RhAl (space group Pm-3m), dissolved Zr, rich limits set by the pure elements or spontaneous vacancies, ignoring other compounds / DFT (r2SCAN) (remark: this method missed its lab check; may not be converged with the cell's size; this route is in doubt) / Q (V_Rh mechanism, equilibrium, Rh-rich, from the most stable site): 9.58 eV / equilibrium activation energy Q for diffusion via Rh vacancies in the Al-rich limit, measured from its lowest-energy site: 4.24 eV